Calculated properties

1. Ni$_3$CoFe in Cm, monoclinic: optB86b-vdW (remark: doubtful: it includes the strain energy of another functional's geometry) excess enthalpy over a mechanical mixture of C2/m Fe$_2$Ni$_3$ and C2/m Co$_2$Ni$_3$ -11.48 meV/atom